First-principles data

* PSCl in P3m1: rVV10 ΔE$_{f}$ -0.3 eV per atom